First-principles data

Crystal & Space group & System & Functional & Remark & Result \\
\hline
methylated silica glass (SiCOH) with three Si atoms for every two methyl groups (simulation cell Si$_{27}$C$_{18}$O$_{45}$H$_{54}$) & - & one NH3 molecule, at rest in the lowest-energy site of one cell, centered 3.16 Å from the nearest atom of the pristine glass, shortest contact H–O 2.34 Å & r²SCAN+rVV10 & the glass is a bond-switching model & net charge of the molecule from Bader analysis 0.01 e; maximum intramolecular bond distance 1.021 Å; Δr$_{max}$ of the host atoms 0.19 Å; glass strain energy 0.02 eV \\
the reaction MoF6* + SiH3* → MoF5* + SiH3F* on Si-terminated hexagonal MoSi2(10-11) & - & - & RPBE//rev-vdW-DF2 & the surface itself rearranges; only an estimate, as no saddle converged; further bonds break past the saddle & activation energy relative to the separately adsorbed reactants 1.74 eV \\
the reaction SiHCH2CHCH2* → SiCH2CHCH2* + H* on Si-terminated CoSi2(111) & - & - & harmonic transition-state theory on r²SCAN+rVV10//rev-vdW-DF2 & the same calculation in rev-vdW-DF2 missed its lab check on barriers & log10 of the forward rate constant in s⁻¹ at 200 °C 3.8; log10 of the forward rate constant in s⁻¹ at 300 °C 5.7; log10 of the forward rate constant in s⁻¹ at 400 °C 7.0; lg(k$_{rev}$/s⁻¹) at 300 °C, site-normalised, unit coverages 2.4 \\
Ti (titanium) & P6$_3$/mmc & substitutional Al on the Ti site at a prismatic ⟨a⟩ edge dislocation, slip vector 1/3⟨11-20⟩, slip plane (1$\bar{1}$00), dislocation line parallel to [0001], linear defect density 1 per 9.2 Å & DFT (PBEsol) & the same calculation in r2SCAN missed its lab check in other metals & E$_b$ to the dislocation, positive if attractive 0.06 eV \\
an adlayer of CH3 on Si-terminated IrSi(011) (axes b < a < c) & - & 1.57 nm² cell & rev-vdW-DF2 & - & work function Φ at 10.2 nm⁻² 4.19 eV; average QTAIM (Bader) charge per adsorbate at 10.2 nm⁻² -0.41 e \\
the gas-phase dissociative ionization e⁻ + NbF4(NCO) → NbF3(NCO) + F⁺ + 2 e⁻ & - & - & r²SCAN-D4//ωB97X-D3(BJ) & not checked against measurements & thermodynamic threshold (T = 0 K) 22.93 eV \\
the Σ7 (321)[-111] symmetric tilt grain boundary in bcc Fe & - & - & r2SCAN meta-GGA & this method missed its lab check; r2SCAN probably overstates its magnetism & grain boundary formation energy 1.232 J m-2; grain boundary excess volume per unit area 0.16 Å \\
a Si dangling bond (backed by two O and one Si) near the interface of SiO2 on Si(110) & - & 1.4 Å into the amorphous SiO2 from interface 1, total charge 0, reaction: Si• + NH3 → Si-NH2 + H & r2SCAN meta-GGA & one path at one site in one model; the released atom ends up bonded, not free; an end point may not be fully relaxed; more than one step, with one saddle converged; the path dips below its end; only H's modes are counted; not checked against measurements & ZPE correction to the forward barrier (H) -0.036 eV; ΔZPE of the forward barrier for D -0.025 eV; zero-point energy correction to the reverse barrier for hydrogen 0.131 eV; zero-point correction to the reverse barrier with deuterium 0.092 eV; zero-point energy of the products minus that of the reactants, with hydrogen -0.166 eV; change in reaction energy due to zero-point energy, deuterated -0.118 eV \\
Al (aluminum) & Fm$\bar{3}$m & J ⟂ [1$\bar{1}$0] within the (110) surface plane, single crystal, Fuchs-Sondheimer-type diffuse surfaces with p = 0 & r²SCAN + a Boltzmann size-effect model & - & 295 K resistivity of a 5 nm-thick film 6.35 μΩ·cm; 295 K resistivity of a 10 nm-thick film 4.50 μΩ·cm; 295 K resistivity of a 20 nm-thick film 3.43 μΩ·cm \\
gas-phase dissociative electron attachment e⁻ + InMe(NHMe) → In(NHMe)⁻ + CH3 & - & - & ωB97M-V//ωB97X-D3(BJ) & not checked against measurements & thermodynamic threshold (T = 0 K) 0.79 eV \\
monoclinic hafnium oxide & - & Ba-for-Hf substitution (BaHf), overall spin moment 1 μB when the defect charge is +1, 0 μB when it is 0 & DD-r²SCAN & such values missed their lab check & vertical emission energy for recombination of a conduction band electron with the defect in charge state +1 3.94 eV \\
InGaZnO$_4$ in a low-density amorphous state at 4.75 g/cm³ & - & O atom (bonded to 1 In and 2 Ga; 3.32 Å from the defect) at an O vacancy (charge 0; the missing O was bonded to 3 In and 1 Ga; nearest metals In at 2.0 Å, Ga at 2.0 Å, In at 2.2 Å, In at 2.5 Å and Zn at 3.5 Å) & HSE06 on r²SCAN geometries & such values missed their lab check; a learned potential made the glass & ¹⁷O quadrupole coupling constant (C_Q) 4.44 MHz \\